Q: What does r²SCAN+rVV10 give for a 3-atom Cu cluster on Cu(111) (lowest form found, unreacted with the surface) (remark: this method missed its lab check)?
A: The cluster binding energy per atom vs. separated adatoms on the surface (positive = bound) is 0.23 eV, the dissociation energy for loss of one atom as an isolated adatom is 0.46 eV, the energy per metal atom referenced to the bulk phase of the metal is 0.72 eV and the E_b = (E_slab + n E_atom − E_cluster/slab)/n is 3.42 eV.